DFT results

VTiCrSe4 (space group Cm, #8) by r²SCAN and PBEsol+U -> elastic constant (C46) 5.8 GPa
HgAsP (space group P3m1) by r²SCAN+rVV10 and r²SCAN -> elastic constant (C11) 102 GPa, elastic constant (C12) 20.0 GPa, elastic constant (C13) 11.8 GPa, elastic constant (C33) 29.7 GPa, elastic constant (C44) 3.1 GPa, elastic constant (C14) -4.2 GPa
Bi4Ti3O12 (BIT) (space group Cc, #9) by r²SCAN -> elastic constant (C46) 6.5 GPa
Ti2O2F3 (space group Cc, #9) by r²SCAN+U and HSE06 -> elastic constant (C11) 236 GPa, elastic constant (C12) 68.7 GPa, elastic constant (C13) 51.3 GPa, elastic constant (C22) 167 GPa, elastic constant (C23) 85.2 GPa, elastic constant (C33) 173 GPa
CrPTe (space group P2_13, #198) by r²SCAN and PBEsol+U -> elastic constant (C11) 182 GPa, elastic constant (C12) 34.7 GPa, elastic constant (C44) 54.2 GPa
AlScZn3O6 (space group R3m, #160) by r²SCAN -> elastic constant (C11) 262 GPa, elastic constant (C12) 136 GPa, elastic constant (C13) 121 GPa, elastic constant (C33) 299 GPa, elastic constant (C44) 48.3 GPa, elastic constant (C14) -3.6 GPa
ZnCaSrSbAs (space group Cmc2_1, #36) by r²SCAN+rVV10 and r²SCAN -> elastic constant (C11) 102 GPa, elastic constant (C12) 34.0 GPa, elastic constant (C13) 30.8 GPa, elastic constant (C22) 75.2 GPa, elastic constant (C23) 28.6 GPa, elastic constant (C33) 63.4 GPa
Cu2HgSiSe3S (space group Cm) by r²SCAN -> elastic constant (C46) -0.7 GPa
defect chalcopyrite Al2HgSe4 by r²SCAN -> elastic constant (C11) 55.8 GPa, elastic constant (C12) 25.0 GPa, elastic constant (C13) 32.2 GPa, elastic constant (C33) 56.4 GPa, elastic constant (C44) 30.2 GPa, elastic constant (C66) 27.0 GPa
Ba2YGaS5 (space group Cmc21) by r²SCAN+rVV10 and r²SCAN -> elastic constant (C44) 18.3 GPa, elastic constant (C55) 39.9 GPa, elastic constant (C66) 31.1 GPa
CaCoTeO6 (space group C2) by r²SCAN+U and HSE06 -> elastic constant (C44) 48.1 GPa, elastic constant (C55) 49.6 GPa, elastic constant (C66) 74.9 GPa, elastic constant (C15) 14.1 GPa, elastic constant (C25) -15.3 GPa, elastic constant (C35) 1.6 GPa
Sr2CoGe2O7 (space group P-421m) by r²SCAN+U and HSE06 -> elastic constant (C11) 132 GPa, elastic constant (C12) 74.5 GPa, elastic constant (C13) 54.1 GPa, elastic constant (C33) 139 GPa, elastic constant (C44) 30.5 GPa, elastic constant (C66) 44.1 GPa
CuCdGaS3 (space group Cm) by r²SCAN -> elastic constant (C44) 35.1 GPa, elastic constant (C55) 31.4 GPa, elastic constant (C66) 18.4 GPa, elastic constant (C15) -3.4 GPa, elastic constant (C25) -9.0 GPa, elastic constant (C35) 14.1 GPa
MgSc2HfS6 (space group R3) by r²SCAN -> elastic constant (C15) -0.9 GPa
chalcopyrite SnMgSb2 by r²SCAN+rVV10 and r²SCAN -> elastic constant (C11) 57.8 GPa, elastic constant (C12) 34.2 GPa, elastic constant (C13) 34.7 GPa, elastic constant (C33) 57.2 GPa, elastic constant (C44) 25.0 GPa, elastic constant (C66) 23.1 GPa
AlCdAgTe3 (space group Cm, #8) by r²SCAN+rVV10 and r²SCAN -> elastic constant (C46) -4.8 GPa